Simulation summary

At the r²SCAN level, defect chalcopyrite HgAl2Se4 shows a c_V(298 K) of 0.281 J/g·K.
According to r²SCAN, CuZrTiO5 (P212121, #19) has a c_V(298 K) of 0.533 J/g·K.
At the r2SCAN+rVV10 level, P2TeO7 (P-1) shows a c_V(298 K) of 0.532 J/g·K.
At the r²SCAN level, zircon (ZrSiO4) shows a c_V(298 K) of 0.541 J/g·K.
According to r2SCAN+U, CoMoO3(SeO3)·H2O (P-1, #2) has a c_V(298 K) of 0.573 J/g·K.
At the r2SCAN+rVV10 level, KDyS2 (R-3m, #166) shows a c_V(298 K) of 0.351 J/g·K.
At the r2SCAN+rVV10 level, Lu2CCl2 (R-3m) shows a c_V(298 K) of 0.256 J/g·K.
According to r²SCAN, triclinic RbNbO3 has a c_V(298 K) of 0.437 J/g·K.
At the r2SCAN+rVV10 level, LiBrO4·3H2O (P63mc) shows a c_V(298 K) of 1.07 J/g·K.
According to r²SCAN, KAl(CO3)2 (R-3) has a c_V(298 K) of 0.800 J/g·K.
According to r2SCAN+U+rVV10, Fe2(C2O4)(HPO4)2·2H2O (P-1, #2) has a c_V(298 K) of 0.828 J/g·K.
According to r2SCAN+rVV10, TbFe(CN)6·4H2O (Cmcm, #63) has a c_V(298 K) of 0.881 J/g·K.